At the r2SCAN+rVV10 level, Y6SiTe3Se2 (#12) shows a volume of 26.6 Å³ per atom. At the r2SCAN meta-GGA level, MgZrPd2Cu2Al2 (P-4m2) shows a mean Bader basin volume (Mg) of 5.4 Å³, a mean Bader basin volume (Zr) of 13.0 Å³, a mean Bader basin volume (Pd) of 23.8 Å³, a mean Bader basin volume (Cu) of 17.3 Å³ and a mean Bader basin volume (Al) of 10.7 Å³. According to r2SCAN meta-GGA, Sr2Al2Si3 (#12) has a states at the Fermi level per eV per atom of its element (Sr 4d) of 0.23, a states at the Fermi level per eV per atom of its element (Al 3p) of 0.093 and a states at the Fermi level per eV per atom of its element (Si 3p) of 0.56. According to r2SCAN+rVV10, Pr3RuCl3 (#62) has a mean Bader basin volume (Pr) of 22.7 Å³, a mean Bader basin volume (Ru) of 28.2 Å³ and a mean Bader basin volume (Cl) of 27.1 Å³.